Simulation summary

1. Al–N(CH₃)₂ bond cleavage in Al(N(CH₃)₂)2F* giving Al(N(CH₃)₂)F* + N(CH₃)₂* on the Al termination of Al₃Ti(110): rev-vdW-DF2 breaking Al-N bond distance at the TS 2.76 Å, magnitude of the imaginary frequency at the transition state in the rigid-slab approximation 173 cm⁻¹, net adsorbate charge at the transition state from Bader analysis -1.34 e, ZPE correction to the forward barrier -0.03 eV
2. surface step [AlH₂(Me-amd)]_ads → [AlH₂]_ads + [Me-amd]_ads on the Rh(111) facet, Me-amd: N,N'-dimethylacetamidinate: rev-vdW-DF2 breaking Al-N bond distance at the TS 2.69 Å, magnitude of the imaginary frequency at the transition state in the rigid-slab approximation 133 cm⁻¹, net adsorbate charge at the transition state from Bader analysis 0.72 e, ZPE correction to the forward barrier 0.02 eV